* AlAuZr2 [I4/mmm]: hybrid DFT (HSE06) (remark: doubtful: it includes the strain energy of another functional's geometry) ΔEf -0.50 eV per atom